First-principles data

Q: What does r2SCAN+rVV10 give for HgSe (Pmma, no. 51)?
A: The density is 7.84 g/cm³, the energy above competing phases is 141 meV/atom, the cohesive energy is 1.83 eV/atom and the states at Fermi level is 0.03 per eV per atom.
When HgSe (F-43m) is measured, the cohesive energy is 1.82 eV per atom (298 K). When HgSe (tiemannite, F-43m) is measured, the density is 8.266 g/cm³.

Task: estimate the r2SCAN+U result for MgO4V3 (I4/mmm, no. 139).
Answer: largest atomic moment 2.19 μB, magnetisation 0.00 T and lead of parallel spins over the best other order -273 meV per magnetic atom

Task: estimate the HSE06 result for Bi14O24W (P1, no. 1).
Answer: computed least direct gap 3.85 eV and computed band gap with spin-orbit coupling 3.47 eV

Q: What does r2SCAN+rVV10 give for ordered Cs2LiGa0.75Al0.25As2(100) (C2, no. 5)?
A: The semilocal electron affinity is 0.18 eV and the semilocal ionisation energy is 1.32 eV.

Q: What does RPBE give for Au10Cu2Pd3(001) (Cm, no. 8) (slab: large)?
A: The adsorption energy of H by RPBE is 0.15 eV, the adsorption energy of O by RPBE is 1.95 eV and the adsorption energy of H less that of O by RPBE is -1.79 eV.

Q: What does r²SCAN give for Cu2Nb2O2Rb3Te6Tl (P21, no. 4)?
A: The volume is 33.7 Å³/atom.

Q: What does r²SCAN give for full-Heusler AlFe2Ta?
A: The density is 10.55 g/cm³, the energy above competing phases is -37 meV/atom and the cohesive energy is 5.50 eV/atom.

Task: estimate the r2SCAN+rVV10 result for Al2GaTe3 (C2/m, no. 12).
Answer: volume 31.3 Å³/atom

Q: What does r2SCAN+rVV10 give for BiGaSn2(100) (I-42d, no. 122)?
A: The surface energy is 0.65 J/m2.

Task: estimate the r²SCAN result for Al9Co3Sc2 (C2/c, no. 15).
Answer: magnetic moment 0.00 μB/atom

Task: estimate the r²SCAN result for Ni2Sc(111) (Fd-3m, no. 227) (spin-unpolarized).
Answer: surface energy 2.10 J/m2

Q: What does the study of a defect (r2SCAN, against HSE06's band edges) give for a Li interstitial defect (Li_i) in GeHf3O8 (I-42m, no. 121)?
A: The defect's formation energy in mid-gap, under the growth that favours it is 1.60 eV and the mid-gap cost of interstitial Li from its element is -0.61 eV.